Computed values

Q: What does LDA give for (Mg, Ge)-codoped w-AlN with Mg on 12.5% and Ge on 12.5% of cation sites (fully relaxed, one Al₃₆Mg₆Ge₆N₄₈ SQS, lowest unconstrained polarization switching pathway found for 48 f.u.) (remark: not checked against measurements)?
A: The ferroelectric switching barrier is 82.0 meV per formula unit.

Task: estimate the r²SCAN result for HfO₂:Gd (Pca2₁, 6.25% cation-site substitution, 1.56% of O sites vacant for charge balance) (-1% biaxially strained (111) film, disorder represented by a single Hf₃₀Gd₂O₆₃ SQS, concerted polarization flip along the tetragonal pathway) (remark: not checked against measurements).
Answer: ferroelectric switching barrier 70.7 meV per formula unit, energy of the switched state referenced to the as-built state, dopants staying on the same sites 25.8 meV per formula unit and P_sp (half the switching charge along c) 49.1 μC/cm²

Task: estimate the HSE06 on r²SCAN+rVV10 geometries result for wurtzite-structure ZnS with 25% of its cation sites occupied by Mg (fully relaxed, one Zn₃₆Mg₁₂S₄₈ SQS, lowest unconstrained polarization switching pathway found for 48 f.u.) (remark: not checked against measurements).
Answer: ferroelectric switching barrier 65.0 meV per formula unit

Task: estimate the r²SCAN+rVV10 result for polar orthorhombic (Pca21) Hf0.75Zr0.25O2 with Gd on 6.25% of the cation sites and compensating vacancies on 1.56% of the O sites (stress-free, one quasi-random Hf23Zr7Gd2O63 cell, uniform polarization reversal through the tetragonal structure) (remark: not checked against measurements; the tetragonal structure is distorted).
Answer: ferroelectric switching barrier 59.6 meV per formula unit, energy of the switched state referenced to the as-built state, dopants staying on the same sites 23.0 meV per formula unit and P_sp (half the switching charge along c) 49.0 μC/cm²

Q: What does GGA-PBEsol give for polar orthorhombic (Pca21) Hf0.5Zr0.5O2 with Sn on 6.25% of the cation sites ((001) film at +2% biaxial strain, one quasi-random Hf15Zr15Sn2O64 cell, lowest unconstrained path found for polarization reversal in 32 formula units) (remark: not checked against measurements; the path passes a structure below both polar states; its saddle is one of uniform reversal)?
A: The ferroelectric switching barrier is 9.5 meV per formula unit.

Task: estimate the r²SCAN result for polar orthorhombic (Pca21) Hf0.5Zr0.5O2 with Y on 12.5% of the cation sites and W on 6.25% of the cation sites (stress-free, one quasi-random Hf13Zr13Y4W2O64 cell, lowest unconstrained path found for polarization reversal in 32 formula units) (remark: not checked against measurements).
Answer: ferroelectric switching barrier 13.3 meV per formula unit

Task: estimate the HSE06 on r²SCAN+rVV10 geometries result for ZrO₂:La (Pca2₁, 6.25% cation-site substitution, 1.56% of O sites vacant for charge balance) (biaxially strained (-3%) (111) film, single Zr₃₀La₂O₆₃ SQS, coherent polarization reversal, O-crossing path through Pbcm (cation planes traversed)) (remark: not checked against measurements).
Answer: ferroelectric switching barrier 132.9 meV per formula unit

Q: What does GGA-PBEsol give for ZrO₂:Be (Pca2₁, 3.12% cation-site substitution, 1.56% of O sites vacant for charge balance) (+2% biaxially strained (111) film, disorder represented by a single Zr₃₁BeO₆₃ SQS, concerted polarization flip along the tetragonal pathway) (remark: not checked against measurements)?
A: The ferroelectric switching barrier is 29.6 meV per formula unit, the energy of the switched state referenced to the as-built state, dopants staying on the same sites is 13.3 meV per formula unit and the P_sp (half the switching charge along c) is 42.8 μC/cm².

Q: What does LDA give for HfO₂:Y (Pca2₁, 6.25% cation-site substitution, 1.56% of O sites vacant for charge balance) ((111) epitaxial film, biaxial strain of 0%, alloy modelled by one Hf₃₀Y₂O₆₃ SQS, spatially uniform switching where the spacer layers turn polar and the polar layers turn into spacers) (remark: not checked against measurements)?
A: The ferroelectric switching barrier is 58.7 meV per formula unit, the energy of the switched state referenced to the as-built state, dopants staying on the same sites is 17.9 meV per formula unit and the P_sp (half the switching charge along c) is 51.5 μC/cm².

Task: estimate the r²SCAN+rVV10 result for HfO₂:Gd (Pca2₁, 12.5% cation-site substitution, 3.12% of O sites vacant for charge balance) ((111) epitaxial film, biaxial strain of -2%, alloy modelled by one Hf₂₈Gd₄O₆₂ SQS, spatially uniform switching where the spacer layers turn polar and the polar layers turn into spacers) (remark: not checked against measurements; includes an atom's hop to another site).
Answer: ferroelectric switching barrier 62.8 meV per formula unit, energy of the switched state referenced to the as-built state, dopants staying on the same sites 51.3 meV per formula unit, P_sp (half the switching charge along c) 46.2 μC/cm² and spontaneous polarization P_s perpendicular to the film plane 27.5 μC/cm²

Task: estimate the GGA-PBEsol result for (Sr, Ge)-codoped w-AlN with Sr on 4.17% and Ge on 4.17% of cation sites (zero external stress, single Al₄₄Sr₂Ge₂N₄₈ SQS cell, concerted ferroelectric switching via layered hexagonal geometry) (remark: not checked against measurements).
Answer: ferroelectric switching barrier 241.5 meV per formula unit, energy of the switched state referenced to the as-built state, dopants staying on the same sites 4.9 meV per formula unit and P_sp (half the switching charge along c) 131.2 μC/cm²

Task: estimate the r²SCAN+rVV10 result for HfO₂:Sc (Pca2₁, 12.5% cation-site substitution, 3.12% of O sites vacant for charge balance) ((001) film, 0% biaxial strain, one Hf₂₈Sc₄O₆₂ SQS, lowest-barrier unconstrained switching path found, 32 f.u.) (remark: not checked against measurements; the path passes a structure below both polar states).
Answer: ferroelectric switching barrier 26.7 meV per formula unit

Q: What does LDA give for (Zn, Sn)-codoped w-GaN with Zn on 16.7% and Sn on 16.7% of cation sites (fully relaxed, one Ga₃₂Zn₈Sn₈N₄₈ SQS, lowest unconstrained polarization switching pathway found for 48 f.u.) (remark: not checked against measurements)?
A: The ferroelectric switching barrier is 100.9 meV per formula unit.

Q: What does LDA give for HfO₂:In (Pca2₁, 6.25% cation-site substitution, 1.56% of O sites vacant for charge balance) (biaxially strained (0%) (111) film, single Hf₃₀In₂O₆₃ SQS, coherent polarization reversal, O-crossing path through Pbcm (cation planes traversed)) (remark: not checked against measurements)?
A: The ferroelectric switching barrier is 182.6 meV per formula unit, the energy of the switched state referenced to the as-built state, dopants staying on the same sites is 12.5 meV per formula unit and the P_sp (half the switching charge along c) is 67.8 μC/cm².

Q: What does r²SCAN+rVV10 give for polar orthorhombic (Pca21) ZrO2 with N on 3.12% of the anion sites and compensating vacancies on 1.56% of the O sites ((111) film at -2% biaxial strain, Zr32O61N2 cell, uniform polarization reversal with oxygen crossing the cation planes, through Pbcm) (remark: not checked against measurements)?
A: The ferroelectric switching barrier is 134.1 meV per formula unit, the energy of the switched state referenced to the as-built state, dopants staying on the same sites is 19.0 meV per formula unit, the P_sp (half the switching charge along c) is 66.8 μC/cm² and the spontaneous polarization P_s perpendicular to the film plane is 39.9 μC/cm².

Q: What does r²SCAN+rVV10 give for wurtzite-structure BeO with 50% of its cation sites occupied by Zn (zero external stress, single Be₂₄Zn₂₄O₄₈ SQS cell, concerted ferroelectric switching via layered hexagonal geometry) (remark: not checked against measurements)?
A: The ferroelectric switching barrier is 245.0 meV per formula unit and the energy of the switched state referenced to the as-built state, dopants staying on the same sites is 9.6 meV per formula unit.

Q: What does HSE06 on r²SCAN+rVV10 geometries give for wurtzite GaN with As on 4.17% of the anion sites (stress-free, Ga48N46As2 cell, lowest unconstrained path found for polarization reversal in 48 formula units) (remark: not checked against measurements)?
A: The ferroelectric switching barrier is 110.8 meV per formula unit.

Q: What does r²SCAN give for HfO₂:La (Pca2₁, 6.25% cation-site substitution, 1.56% of O sites vacant for charge balance) ((111) epitaxial film, biaxial strain of +2%, alloy modelled by one Hf₃₀La₂O₆₃ SQS, spatially uniform switching where the spacer layers turn polar and the polar layers turn into spacers) (remark: not checked against measurements; another path to the same state is lower)?
A: The ferroelectric switching barrier is 41.5 meV per formula unit.

Task: estimate the GGA-PBEsol result for Si-doped wurtzite AlN with Si on 6.25% of cation sites and charge-compensating vacancies on 2.08% of cation sites (Al₄₄Si₃N₄₈ SQS (one configuration), (0001) film strained biaxially by -2%, homogeneous +P to -P or reverse switching through the layered hexagonal structure) (remark: not checked against measurements).
Answer: ferroelectric switching barrier 518.9 meV per formula unit, energy of the switched state referenced to the as-built state, dopants staying on the same sites -0.2 meV per formula unit and P_sp (half the switching charge along c) 145.5 μC/cm²

Task: estimate the r²SCAN+rVV10 result for polar orthorhombic (Pca21) Hf0.5Zr0.5O2 with Zn on 3.12% of the cation sites and compensating vacancies on 1.56% of the O sites ((111) film at +2% biaxial strain, one quasi-random Zr16Hf15ZnO63 cell, uniform polarization reversal with the polar and spacer layers swapping roles) (remark: not checked against measurements; another path to the same state is lower).
Answer: ferroelectric switching barrier 67.4 meV per formula unit

Q: What does r²SCAN give for o-ZrO₂ (Pca2₁, polar) with 3.12% of O sites vacant and uncompensated ((111)-oriented film under -2% in-plane biaxial strain, Zr₃₂O₆₂ cell, homogeneous polarization reversal in which the polar layers become spacers and the spacers become polar) (remark: not checked against measurements)?
A: The ferroelectric switching barrier is 32.7 meV per formula unit, the energy of the switched state referenced to the as-built state, dopants staying on the same sites is 13.6 meV per formula unit and the P_sp (half the switching charge along c) is 57.2 μC/cm².

Q: What does LDA give for (Be, Si)-codoped w-AlN with Be on 4.17% and Si on 4.17% of cation sites (fully relaxed, one Al₄₄Be₂Si₂N₄₈ SQS, lowest unconstrained polarization switching pathway found for 48 f.u.) (remark: not checked against measurements)?
A: The ferroelectric switching barrier is 89.8 meV per formula unit.

Q: What does r²SCAN+rVV10 give for (Zn, Ti)-codoped w-AlN with Zn on 8.33% and Ti on 8.33% of cation sites ((0001) film, +1% biaxial strain, one Al₄₀Zn₄Ti₄N₄₈ SQS, lowest-barrier unconstrained switching path found, 48 f.u.) (remark: not checked against measurements)?
A: The ferroelectric switching barrier is 77.5 meV per formula unit.

Task: estimate the r²SCAN+rVV10 result for polar orthorhombic (Pca21) Hf0.5Zr0.5O2 with Al on 6.25% of the cation sites and Ta on 6.25% of the cation sites ((001) film at 0% biaxial strain, one quasi-random Hf14Zr14Al2Ta2O64 cell, uniform polarization reversal with oxygen crossing the cation planes, through Pbcm) (remark: not checked against measurements).
Answer: ferroelectric switching barrier 149.5 meV per formula unit, energy of the switched state referenced to the as-built state, dopants staying on the same sites 3.5 meV per formula unit and P_sp (half the switching charge along c) 74.2 μC/cm²